Calculations on monoclinic Ag₂Au₆In [C2/m] with DFT (r2SCAN) yield an average Bader charge of Ag of 0.21 e, an average Bader charge of Au of -0.21 e and an average Bader charge of In of 0.84 e.
With DFT (r2SCAN), we obtain for tetragonal Cs₂Th(PO₄)₂ [I4₁/amd] an average Bader charge of Cs of 0.90 e, an average Bader charge of Th of 2.93 e, an average Bader charge of P of 3.87 e and an average Bader charge of O of -1.56 e.
Calculations on cubic WFe₅ [F-43m] with DFT (r2SCAN) yield an average Bader charge of W of 0.31 e and an average Bader charge of Fe of -0.06 e.
With DFT (r2SCAN), we obtain for Sc2MoO6 [P42/mnm] an average Bader charge of Sc of 2.14 e, an average Bader charge of Mo of 2.93 e and an average Bader charge of O of -1.20 e.
Calculations on triclinic C₁₂H₁₀I₃N₂Sb [P-1] with r2SCAN+rVV10 yield an average Bader charge of N of -1.36 e, an average Bader charge of H of 0.09 e, an average Bader charge of C of 0.16 e, an average Bader charge of Sb of 1.28 e and an average Bader charge of I of -0.46 e.
Calculations on rhombohedral Sr₂RhGa [R3m] with r2SCAN+rVV10 yield an average Bader charge of Sr of 0.92 e, an average Bader charge of Rh of -1.56 e and an average Bader charge of Ga of -0.29 e.
With r2SCAN+rVV10, we obtain for rhombohedral Y₈Te₄SeS₃ [R-3m] an average Bader charge of Y of 1.65 e, an average Bader charge of Te of -1.44 e, an average Bader charge of Se of -1.74 e and an average Bader charge of S of -1.89 e.
Calculations on Fe2Ni3Pd2 [C2/m] with DFT (r2SCAN) yield an average Bader charge of Fe of 0.55 e, an average Bader charge of Ni of 0.00 e and an average Bader charge of Pd of -0.55 e.
With DFT (r2SCAN), we obtain for rhombohedral La₄Zn₂In [R-3m] an average Bader charge of La of 0.93 e, an average Bader charge of Zn of -1.33 e and an average Bader charge of In of -1.07 e.
With r2SCAN+rVV10, we obtain for orthorhombic C₄H₈AgNO₂S [P2₁2₁2₁] an average Bader charge of Ag of 0.58 e, an average Bader charge of C of 0.46 e, an average Bader charge of O of -1.26 e, an average Bader charge of N of -1.11 e, an average Bader charge of H of 0.16 e and an average Bader charge of S of -0.02 e.
With DFT (r2SCAN), we obtain for cubic YRhAgIn [F-43m] an average Bader charge of Y of 1.68 e, an average Bader charge of Rh of -1.23 e, an average Bader charge of Ag of -0.61 e and an average Bader charge of In of 0.16 e.
Calculations on tetragonal Ca₅Pd₂Ga [I4/mcm] with DFT (r2SCAN) yield an average Bader charge of Ca of 1.27 e, an average Bader charge of Pd of -1.84 e and an average Bader charge of Ga of -2.67 e.
Calculations on monoclinic Cu₂Si [C2/m] with DFT (r2SCAN) yield an average Bader charge of Cu of -0.03 e and an average Bader charge of Si of 0.06 e.
With r2SCAN+rVV10, we obtain for orthorhombic C₁₀H₁₀CoI [Cmcm] an average Bader charge of Co of 0.81 e, an average Bader charge of C of -0.13 e, an average Bader charge of H of 0.12 e and an average Bader charge of I of -0.75 e.
With r2SCAN+rVV10, we obtain for tetragonal K₂ZnSn₂Se₆ [P4/ncc] an average Bader charge of K of 0.82 e, an average Bader charge of Zn of 0.80 e, an average Bader charge of Sn of 1.29 e and an average Bader charge of Se of -0.84 e.
With DFT (r2SCAN), we obtain for rhombohedral Na₂IrTeO₆ [R3] an average Bader charge of Na of 0.89 e, an average Bader charge of Ir of 1.80 e, an average Bader charge of Te of 3.26 e and an average Bader charge of O of -1.14 e.
With DFT (r2SCAN), we obtain for WO3 [Pnma] an average Bader charge of W of 3.25 e and an average Bader charge of O of -1.08 e.
With DFT (r2SCAN), we obtain for YRh3Ga2 [P6/mmm] an average Bader charge of Y of 1.83 e, an average Bader charge of Rh of -0.83 e and an average Bader charge of Ga of 0.32 e.
With r2SCAN+U, we obtain for monoclinic Sr₄Mn₂O₇ [P2₁/c] an average Bader charge of Sr of 1.57 e, an average Bader charge of Mn of 1.68 e and an average Bader charge of O of -1.38 e.
With DFT (r2SCAN), we obtain for rhombohedral Ca₃Zn₈In [R3m] an average Bader charge of Ca of 1.30 e, an average Bader charge of Zn of -0.46 e and an average Bader charge of In of -0.20 e.
With r2SCAN+rVV10, we obtain for orthorhombic La₂C [Cmce] an average Bader charge of La of 0.98 e and an average Bader charge of C of -1.96 e.
Calculations on orthorhombic Ti₂RhGa [Cmmm] with DFT (r2SCAN) yield an average Bader charge of Ti of 1.20 e, an average Bader charge of Rh of -1.54 e and an average Bader charge of Ga of -0.86 e.
With DFT (r2SCAN), we obtain for triclinic BaMgZn₂F₈ [P-1] an average Bader charge of Ba of 1.75 e, an average Bader charge of Mg of 1.80 e, an average Bader charge of Zn of 1.49 e and an average Bader charge of F of -0.82 e.
With r2SCAN+rVV10, we obtain for Ag3Br3Cl2 [Cm] an average Bader charge of Ag of 0.67 e, an average Bader charge of Br of -0.33 e and an average Bader charge of Cl of -0.51 e.
With DFT (r2SCAN), we obtain for monoclinic Ti₂V₂Al [C2/m] an average Bader charge of Ti of 0.74 e, an average Bader charge of V of -0.30 e and an average Bader charge of Al of -0.90 e.
With DFT (r2SCAN), we obtain for hexagonal NaLa₂(CO₃)₃F [P-6m2] an average Bader charge of Na of 0.90 e, an average Bader charge of La of 2.31 e, an average Bader charge of C of 2.37 e, an average Bader charge of O of -1.31 e and an average Bader charge of F of -0.81 e.
With DFT (r2SCAN), we obtain for tetragonal Sc₂MgCo₂ [P4/m] an average Bader charge of Sc of 1.40 e, an average Bader charge of Mg of 1.28 e and an average Bader charge of Co of -2.04 e.
With r2SCAN+rVV10, we obtain for triclinic C₁₁H₁₁CuNO₇ [P-1] an average Bader charge of N of -1.29 e, an average Bader charge of H of 0.39 e, an average Bader charge of Cu of 1.25 e, an average Bader charge of C of 0.40 e and an average Bader charge of O of -1.24 e.
With DFT (r2SCAN), we obtain for tetragonal Nb₂MnFe₅B₂ [P4/mbm] an average Bader charge of Nb of 1.20 e, an average Bader charge of Mn of 0.23 e, an average Bader charge of Fe of -0.20 e and an average Bader charge of B of -0.83 e.
With DFT (r2SCAN), we obtain for monoclinic ThGeN [P2₁/m] an average Bader charge of Th of 2.32 e, an average Bader charge of Ge of -0.61 e and an average Bader charge of N of -1.71 e.
With DFT (r2SCAN), we obtain for Mn6FeZnN2 [P4/mmm] an average Bader charge of Mn of 0.57 e, an average Bader charge of Fe of 0.31 e, an average Bader charge of Zn of -0.48 e and an average Bader charge of N of -1.64 e.
Calculations on monoclinic MnPaP₂N₆ [C2/c] with DFT (r2SCAN) yield an average Bader charge of Mn of 1.67 e, an average Bader charge of Pa of 2.74 e, an average Bader charge of P of 3.59 e and an average Bader charge of N of -1.93 e.